Calculated properties

Calculations on URhIn [P-62m, No. 189] with PET-OMat-S (machine-learned potential) (remark: doubtful: it relaxed to a cell whose proportions differ from the given one's by over 8%) yield a formation energy from the elements of -0.31 eV/atom.
Calculations on CsNaMnH6 [F-43m, No. 216] with PBEsol yield a formation energy from the elements of -0.03 eV/atom.
Calculations on Sn2PbCdSe4 [Cmmm, No. 65] with PBEsol yield a formation energy from the elements of -0.46 eV/atom.
With LDA, we obtain for NbV4Co [F-43m, No. 216] (remark: doubtful: it includes the strain energy of another functional's geometry) a formation energy from the elements of 0.18 eV/atom.